## RbNdTa2O6 (P-1)
DFT (r2SCAN) results
theoretical density: 6.95 g/cm^3
E_compound − E_competing phases: 104 meV atom⁻¹
D(EF): 0.10 per eV per atom